Compound & Space group & System & Functional & Mean distance to the nearest neighbour [Å] & Distance between the film's outermost nuclei [Å] & Shortest distance between two atoms [Å] \\
\hline
(110)-oriented epsilon-Ti2N surface & - & slab thickness = 13.9 Å & r²SCAN & 2.049 & 13.03 & 1.986 \\
(100)-oriented HfAu4Ga surface & Cmmm, orthorhombic & slab thickness = 9.8 Å & r²SCAN & 2.796 & 7.606 & 2.782 \\